## RuTi3 (Immm), (001) plane strained biaxially by -1%
HSE06 results
electronic density of states near the Fermi level (within about 0.2 eV): 0.741 states/eV per atom
average Fermi velocity: 3.190 10⁵ m/s
strain energy per atom: 3.462 meV per atom
average of the two in-plane principal stresses (tension taken as positive): -3.498 GPa

## Hf2MoN3 (Immm)
rev-vdW-DF2 results
electronic density of states near the Fermi level (within about 0.2 eV): 0.365 states/eV per atom